Calculated properties

YMn2Ga2C [P4/mmm, tetragonal]
functional: HSE06
computed band gap: 0.00 eV

Cs<sub>2</sub>Na<sub>2</sub>SeTe [P4mm]
functional: LDA
lowest ω<sub>opt</sub>(Γ) (< 0 if imaginary): 45.61 cm⁻¹
average electronic part of the relative permittivity: 4.526
static refractive index n(0) averaged over directions: 2.127
birefringence Δn (n<sub>e</sub> − n<sub>o</sub>): -0.021

NaInSTe [Cc]
functional: HSE06
computed band gap: 2.38 eV

TiNbNi [Ima2]
functional: PBEsol
intrinsic resistivity at 300 K: 64.7 μΩ-cm

Ba<sub>2</sub>CdTe<sub>2</sub>F<sub>2</sub> [P-4m2]
functional: PBEsol
CBM effective mass: 0.26 m₀

NaBaTeF [P4/nmm]
functional: PBEsol
lowest ω<sub>opt</sub>(Γ) (< 0 if imaginary): 62.66 cm⁻¹
average electronic part of the relative permittivity: 4.708
static refractive index n(0) averaged over directions: 2.170
birefringence Δn (n<sub>e</sub> − n<sub>o</sub>): -0.130

anti-CdI2-type Ti2O [P-3m1], +2% uniaxial strain along [1-100]
functional: HSE06
remark: without LO-TO splitting
maximum zone-center phonon frequency (no LO-TO splitting): 501 cm⁻¹

WMo<sub>2</sub>S<sub>2</sub>Se<sub>4</sub> [Cm], +2.4% axial strain along [010] at fixed cross-section
functional: r²SCAN+D3(BJ)
computed smallest direct gap: 1.358 eV